First-principles data

r2SCAN+rVV10 predicts that Si(OEt)4 adsorbed on a free monolayer of WSe2 (coverage 0.66 per nm², intact) has a closest nonbonded contact between adsorbate O and surface Se of 3.31 angstrom. PBEsol on HSE06 geometries gives Mg_Hf–Cuᵢ in baddeleyite-type hafnium(IV) oxide (charge 0, spin 1/2, about C1 symmetry, nucleus: O with 1 Cu at 1.91 Å, 2 Hf at 2.07 to 2.16 Å and 1 Mg at 2.14 Å, 1.91 Å from the atom with the most spin) a ¹⁷O isotropic hyperfine coupling constant of -38.0 MHz, an anisotropic ¹⁷O hyperfine coupling constant b (A∥ = a + 2b) of -17.6 MHz, a ¹⁷O quadrupole coupling constant of -3.87 MHz and an atomic spin population (Voronoi partitioning) of 0.108 electrons. ωB97M-V/C-PCM//B3LYP-D4 predicts that aqueous H₂O₂–NH₃ oxidation of the Si–H bond of Si(GeH₃)₃–H as a molecular model of SiGe (3 more explicit waters, c(etchant) = 1 mol/L, etchant preassembled, oxidation in multiple steps) (remark: this method missed its lab check) has a reactant-complex free energy at 25 °C, referenced to the free reactants of 42.7 kJ mol⁻¹, a ΔG‡(TS1) vs. separated reactants (Si–O formation, 25 °C) of 71.1 kJ mol⁻¹, a free energy of the adduct intermediate relative to the isolated reactants at 25 °C of 52.9 kJ mol⁻¹ and a Gibbs free energy change from the separated reactants to the product complex at 25 °C of -378.3 kJ mol⁻¹. hybrid DFT (HSE06) predicts that Ga_Al–Ga_Al in α-aluminum(III) oxide in R3̄c (charge -1, spin 1/2, about C1 symmetry, nucleus: Ga with 6 O at 1.86 to 2.12 Å, part of the defect, 2.85 Å from the atom with the most spin) (remark: this charge is never the stable one; the isotropic part lacks core polarization) has a gallium-69 hyperfine parameter along the principal axis of weakest coupling of 28.1 MHz, an intermediate-magnitude principal value of the ⁶⁹Ga hyperfine tensor of 28.5 MHz and a largest-magnitude principal value of the ⁶⁹Ga hyperfine tensor of 29.0 MHz.